First-principles data

| Compound | Space group | Theory | Result |
|---|---|---|---|
| KZnCrF$_6$ (potassium zinc chromium fluoride) | P$\bar{3}$1c | r²SCAN+U | root-mean-square displacement of K along one axis at 298 K 0.133 angstrom; root-mean-square displacement of Zn along one axis at 298 K 0.114 angstrom; root-mean-square displacement of Cr along one axis at 298 K 0.106 angstrom; root-mean-square displacement of F along one axis at 298 K 0.137 angstrom |
| Sr3Fe2O5 | Immm | r²SCAN+U | root-mean-square displacement of Sr along one axis at 298 K 0.076 angstrom; root-mean-square displacement of Fe along one axis at 298 K 0.071 angstrom; root-mean-square displacement of O along one axis at 298 K 0.089 angstrom |